Computed values

r2SCAN gives ordered Cd0.5Zn0.5Se0.5S0.5 [No. 160] a mass-specific isochoric heat capacity at 298 K of 0.325 J/g·K.
r2SCAN predicts that Cu4FeGe2S7 [No. 5] has a mass-specific isochoric heat capacity at 298 K of 0.463 J/g·K.
r2SCAN+U predicts that Mg2MnNbO6 [No. 1] has a mass-specific isochoric heat capacity at 298 K of 0.638 J/g·K.
r2SCAN gives KNaLaTaO5 [P4/nmm] a mass-specific isochoric heat capacity at 298 K of 0.396 J/g·K.